Calculated properties

Task: estimate the LDA result for substitutional arsenic on the tin site in Ti2SnN [P63/mmc, No. 194] (1 in every 8 substituted) (remark: doubtful: it includes the strain energy of another functional's geometry).
Answer: ΔE_sub -0.31 eV